Calculated properties

DFT (PBEsol) predicts that a sheet of SnSeTe has a density of states within about 0.2 eV of the Fermi level of 0.605 states/eV per atom.